Simulation summary

rhombohedral TaBiBa2O6
functional: a fit to the RPA's screening (on r2SCAN's bands)
inverse screening length μ: 1.35 Å⁻¹

Cu2ZnSiSe4 (space group Pmn21)
functional: a fit to the RPA's screening (on r2SCAN's bands)
inverse screening length μ: 1.25 Å⁻¹

Ba4HfTi3O12 (space group R3m)
functional: a fit to the RPA's screening (on r2SCAN's bands)
inverse screening length μ: 1.43 Å⁻¹

Lu2Sn2O7 (space group Fd-3m)
functional: a fit to the RPA's screening (on r2SCAN's bands)
inverse screening length μ: 1.46 Å⁻¹

Hf2Yb3O7 (space group Cmc21, orthorhombic)
functional: a fit to the RPA's screening (on r2SCAN's bands)
inverse screening length μ: 1.40 Å⁻¹

Be2CaNaF7 (space group Pna21, orthorhombic)
functional: a fit to the RPA's screening (on r2SCAN's bands)
inverse screening length μ: 1.44 Å⁻¹

KCs2As (space group P63/mmc, hexagonal)
functional: a fit to the RPA's screening (on r2SCAN's bands)
inverse screening length μ: 1.04 Å⁻¹

Rb3BP2 (space group C2/c, monoclinic)
functional: a fit to the RPA's screening (on r2SCAN's bands)
inverse screening length μ: 1.13 Å⁻¹

BiTeCl (space group P63mc, hexagonal)
functional: a fit to the RPA's screening (on r2SCAN's bands)
inverse screening length μ: 1.15 Å⁻¹

ZnCsSb (space group P63/mmc, hexagonal)
functional: a fit to the RPA's screening (on r2SCAN's bands)
inverse screening length μ: 1.09 Å⁻¹

B1 KH
functional: a fit to the RPA's screening (on r2SCAN's bands)
inverse screening length μ: 1.15 Å⁻¹

LiLuS2 (space group R-3m)
functional: a fit to the RPA's screening (on r2SCAN's bands)
inverse screening length μ: 1.30 Å⁻¹

BeCd3S4 (space group I-42m, tetragonal)
functional: a fit to the RPA's screening (on r2SCAN's bands)
inverse screening length μ: 1.26 Å⁻¹

HgNa4As2 (space group Immm, orthorhombic)
functional: a fit to the RPA's screening (on r2SCAN's bands)
inverse screening length μ: 0.98 Å⁻¹

MgAl2H8 (space group P2)
functional: a fit to the RPA's screening (on r2SCAN's bands)
inverse screening length μ: 1.19 Å⁻¹

AgCsCl2 (space group P4/mbm, tetragonal)
functional: a fit to the RPA's screening (on r2SCAN's bands)
inverse screening length μ: 1.24 Å⁻¹

LiPbBiCl6 (space group P-6)
functional: a fit to the RPA's screening (on r2SCAN's bands)
inverse screening length μ: 1.26 Å⁻¹

AlKSi3O8 (space group Cm, monoclinic)
functional: a fit to the RPA's screening (on r2SCAN's bands)
inverse screening length μ: 1.38 Å⁻¹

BeRbPO4 (space group Pna21, orthorhombic)
functional: a fit to the RPA's screening (on r2SCAN's bands)
inverse screening length μ: 1.41 Å⁻¹

Na6C4N4 (space group C2/m, monoclinic)
functional: a fit to the RPA's screening (on r2SCAN's bands)
inverse screening length μ: 1.28 Å⁻¹

MgH5B (space group I-4, tetragonal)
functional: a fit to the RPA's screening (on r2SCAN's bands)
inverse screening length μ: 1.16 Å⁻¹

Ba2SbI (space group R-3m, rhombohedral)
functional: a fit to the RPA's screening (on r2SCAN's bands)
inverse screening length μ: 1.11 Å⁻¹

MgIn2S4 (space group I-4)
functional: a fit to the RPA's screening (on r2SCAN's bands)
inverse screening length μ: 1.20 Å⁻¹

HfCaF6 (space group Fm-3m, cubic)
functional: a fit to the RPA's screening (on r2SCAN's bands)
inverse screening length μ: 1.33 Å⁻¹

AcTaO4 (space group I41/a)
functional: a fit to the RPA's screening (on r2SCAN's bands)
inverse screening length μ: 1.40 Å⁻¹

orthorhombic CaCl2 (space group Pnnm, orthorhombic)
functional: a fit to the RPA's screening (on r2SCAN's bands)
inverse screening length μ: 1.28 Å⁻¹

MgAgN (space group Fddd, orthorhombic)
functional: a fit to the RPA's screening (on r2SCAN's bands)
inverse screening length μ: 1.33 Å⁻¹

Zn2CaN2 (space group P63/mmc, hexagonal)
functional: a fit to the RPA's screening (on r2SCAN's bands)
inverse screening length μ: 1.40 Å⁻¹

half-Heusler IrHfSb
functional: a fit to the RPA's screening (on r2SCAN's bands)
inverse screening length μ: 1.41 Å⁻¹

LiKTe (space group P63/mmc, hexagonal)
functional: a fit to the RPA's screening (on r2SCAN's bands)
inverse screening length μ: 1.09 Å⁻¹

LiNa5Sb2 (space group Pmmn, orthorhombic)
functional: a fit to the RPA's screening (on r2SCAN's bands)
inverse screening length μ: 0.98 Å⁻¹

SnP2Se6 (space group C2, monoclinic)
functional: a fit to the RPA's screening (on r2SCAN's bands)
inverse screening length μ: 1.19 Å⁻¹